| Crystal | Case | Functional | Remark | Result |
|---|---|---|---|---|
| amorphous SiO2 with 4.1 OH/nm² | reaction O-H* + Ru(tmm)(CO)3 → O-Ru(CO)3(tmm·H)* (Ru(tmm)(CO)3 = tricarbonyl(trimethylenemethane)ruthenium) at a full inhibitor layer of tris(dimethylamino)(methyl)silane (bound by SiMe(NMe2)3 + H* → SiC5H15N2* + C2H7N; 1.4 per nm²), less one molecule per cell,, in-plane cell area 1.45 nm² | ωB97M-V//r2SCAN+rVV10 | not checked against measurements; one patch of a glass that a learned potential made; the slab has a lower form | ETS − E(separated reactants) 0.31 eV; activation barrier relative to the adsorbed state 1.16 eV; shift of the transition-state energy by the inhibitor, inhibited less uninhibited surface, each at its best site 0.18 eV; E(adsorbed products) − E(separated reactants) -1.36 eV |
| indium-doped wurtzite Al0.83Sc0.17N (16.7% of cation sites) | σ = 0, Al32Sc8In8N48 SQS (one configuration), homogeneous P reversal, wurtzite → h-BN-like → inverted wurtzite | HSE06 on r2SCAN+rVV10 geometries | not checked against measurements | transition-state energy for polarization switching, relative to the initial polar state 218.4 meV per formula unit |
| gas-phase reaction RuI2(CO)⁻ → RuI(CO) + I⁻ | - | ωB97M-V//ωB97X-D3(BJ) | not checked against measurements; a ground state's spin is unsure | 0 K dissociation energy 2.68 eV |
| gas-phase ligand-exchange reaction SiH(CH3)3 + Si2H6 → SiH2(CH3)2 + CH3SiH2SiH3 | - | transition-state theory with Eckart tunneling on CCSD(T)//ωB97X-D3(BJ) | not checked against measurements | log10 of the bimolecular rate constant in cm³/(molecule·s) at 100 °C (high-pressure limit) -57.1; log10 of the bimolecular rate constant in cm³/(molecule·s) at 200 °C (high-pressure limit) -48.2; log10 of the bimolecular rate constant in cm³/(molecule·s) at 300 °C (high-pressure limit) -42.4; log10 of the bimolecular rate constant in cm³/(molecule·s) at 400 °C (high-pressure limit) -38.2 |
| amorphous Al2O3 with 7.2 OH/nm² | reaction O-H* + SiCl4 → O-SiCl3* + HCl, in-plane cell area 1.11 nm² | ωB97M-V//r2SCAN+rVV10 | not checked against measurements; one patch of a glass that a learned potential made; other bonds change too; the slab has a lower form | E(adsorbed products) − E(separated reactants) -1.60 eV; reaction energy from the separated reactants to the separated products -1.18 eV; energy cost of desorbing the volatile by-product 0.42 eV |
| non-crystalline In-Ga oxide of metal composition In:Ga = 1:1 | In atom (bonded to 6 O; 2.89 Å from the defect) at an O vacancy holding two H (charge +2; as one H on metal and a hydroxyl; the missing O was bonded to 1 In and 2 Ga; nearest metals Ga at 1.8 Å, Ga at 1.9 Å, In at 2.4 Å, Ga at 3.4 Å and In at 3.8 Å) | r2SCAN | such values missed their lab check, which had only other elements; a learned potential made the glass | ¹¹⁵In nuclear quadrupole coupling constant (C_Q) 194 MHz; quadrupole asymmetry parameter η 0.89 |
| perovskite NaTaO3 | stress-free, space group Pnma | r2SCAN+rVV10 | not checked against measurements | normalized projection of the VBM onto O atoms 0.98; Ta weight at the conduction band minimum (CBM) 0.95; O weight at the conduction band minimum (CBM) 0.05 |
| amorphous gallium zinc oxide (Ga:Zn = 5:1 in atomic ratio) with interstitial hydrogen | avg. over sites | HSE06 | a learned potential made the glass; not checked against measurements | Ea,min (single proton hop to another O, q = +1) 0.70 eV; minimum single-hop migration barrier of H among metal sites, q = -1 0.81 eV; lowest elementary-step barrier for H leaving a metal to become a hydroxyl, charge -1 1.30 eV |
| porous low-k organosilicate glass (SiCOH) with two methyl groups per three Si atoms (simulated as Si27C18O45H54) | reaction Si-CH3 + HCl → Si-Cl + CH4 of one molecule with one Si-CH3 bond, at one 1.84 Å bond picked for a low transition state, with the attacked Si bonded to O at 1.62, O at 1.62, O at 1.63 and C at 1.84 Å, and the leaving C to 3 H and 1 Si at angles of 111°, 111° and 112° to the bond | r2SCAN+rVV10 | the glass is a bond-switching model | zero-point energy correction to the pre-reaction complex energy (relative to the free gas and the empty glass) 0.05 eV; ZPE correction to the TS energy (relative to the gas-phase molecule and the empty glass) 0.06 eV; reaction zero-point correction ΔZPE (vs. free gas and empty glass, by-product outgassed) 0.08 eV |
| hexagonal La2O3 | Cr substitutional on La | r2SCAN | - | nearest-neighbour Cr–O distance, charge state -3 1.99 Å; displacement of Cr from the lattice site in charge state -3 1.03 Å |
| aqueous-phase hydrolysis of the Si–O linkage in Si(CH3)(OH)2-OSiH3, a cluster mimicking a low-dielectric-constant organosilicate, with the assistance of NH3 | associative attack at 1 molar etchant, with 3 more water molecules included explicitly | r2SCAN-D4/SMD//B3LYP-D4 | this method missed its lab check; the change with temperature is unreliable | log10 of the reaction rate per bond in 1/s from the Eyring equation at 80 °C with 1 M etchant 1.9 |
| CH3CH2CH3 adsorbed on Sc/Si-terminated ScSi(010) (axes c < a < b) | - | detailed balance with unit sticking on r2SCAN+rVV10//rev-vdW-DF2 | the same calculation in rev-vdW-DF2 missed its lab check on binding energies; the program warned about an electronic state | desorption rate constant at 200 °C, log10(k/s⁻¹) 10.7; desorption rate constant at 300 °C, log10(k/s⁻¹) 11.6; desorption rate constant at 400 °C, log10(k/s⁻¹) 12.2 |
| lutetium-doped wurtzite Al0.67Sc0.33N (12.5% of cation sites) | fully relaxed Al26Sc16Lu6N48 supercell, one special quasi-random structure | PBEsol | - | static dielectric constant in the c-plane, strain-clamped 10.57; static dielectric tensor component ε33 at fixed strain 16.21 |
| gas-phase reaction AlMeCl2 + HF → AlFCl2 + CH4 | - | PBE0-D3(BJ) | - | imaginary frequency of the transition state (absolute value) 658 cm⁻¹; r‡(F···H), breaking 1.067 Å; r‡(Al···C), breaking 2.035 Å; interatomic distance between carbon and hydrogen in the transition state, for the bond that forms 1.579 Å; interatomic distance between aluminum and fluorine in the transition state, for the bond that forms 1.888 Å |
| amorphous Si3N4 with surface densities of 4.3 NH2 and 4.3 NH per nm² | reaction [C7H5O2]* + Ru(EtCp)2 → EtCp* + [C7H5O2]Ru(EtCp) (Ru(EtCp)2 = bis(ethylcyclopentadienyl)ruthenium) at a full inhibitor layer of benzoic acid (bound by PhCOOH + NH2* → C7H5O2* + NH3; 4.3 per nm²), less one molecule per cell,, in-plane cell area 1.16 nm² | r2SCAN+rVV10 | not checked against measurements; from a constrained structure, not a true saddle; its edge-sharing tetrahedra may be unusually reactive; one patch of a glass that a learned potential made; the slab has a lower form | ETS − E(separated reactants) 6.25 eV; activation barrier relative to the adsorbed state 7.09 eV |
| Ir(Me-amd)(CO)2/purge/O2/purge/H2/purge sequence for thermal ALD of Ir on Ir(111) | doses: 10 Pa for 2 s then 100 Pa for 10 s then 100 Pa for 10 s, with 5 s purges, Me-amd: N,N'-dimethylacetamidinate | a mean-field microkinetic model on optB88-vdW//rev-vdW-DF2 (worse than guessing on published processes) | this model missed its lab check; the model has no sink for the precursor's carbon, so any that stays limits growth; self-limited growth | net GPC (Ir, 100 °C) 0.20 atoms/nm² |